First-principles data

Within r²SCAN, a B interstitial defect (B_i) in 4H-carborundum (4H polytype, charge +3, C3v symmetry, atom: the defect's B, with 4 C and 6 Si as neighbours) is found to have a single-atom spring constant k_max along the stiffest direction with all other atoms clamped of 11.1 eV/Å², a self-force constant along the middle principal axis with the rest of the lattice frozen of 11.0 eV/Å² and a minimum principal value of the onsite force-constant tensor Φii (all other atoms clamped) of 10.8 eV/Å².
Within r²SCAN, a N–O defect pair (N_i–O_i) in diamond cubic elemental silicon (charge -1, Cs symmetry, atom: the defect's N, with 3 Si as neighbours) is found to have a single-atom spring constant k_max along the stiffest direction with all other atoms clamped of 39.8 eV/Å², a self-force constant along the middle principal axis with the rest of the lattice frozen of 25.3 eV/Å² and a minimum principal value of the onsite force-constant tensor Φii (all other atoms clamped) of 4.21 eV/Å².
Within r²SCAN, an Al–H defect pair (Al_Hf–H_i) in m-hafnium dioxide (charge -2, C1 symmetry, atom: the defect's Al, with 6 O as neighbours) is found to have a single-atom spring constant k_max along the stiffest direction with all other atoms clamped of 20.5 eV/Å², a self-force constant along the middle principal axis with the rest of the lattice frozen of 11.1 eV/Å² and a minimum principal value of the onsite force-constant tensor Φii (all other atoms clamped) of 9.12 eV/Å².